When Ga₃Al₂P₃As₂ (R3m, rhombohedral) is calculated with PBE (remark: doubtful), the m_e* is 0.38 m_e.

When the (11-20) surface of In2AlAs3 (P3m1) (4.2 Å film) is calculated with HSE06@PBE, the calculated band gap E_g is 2.28 eV.

When Nb substituting for P in LiPF6 (R-3) (1 in 4) is calculated with HSE06@PBE, the calculated largest gap near E_F is 7.650 eV and the calculated HOMO-LUMO gap is 7.650 eV.

When HfMoCN (P3m1, trigonal) is calculated with LDA, the N(E) within ~0.4 eV of E_F is 0.349 states/eV per atom.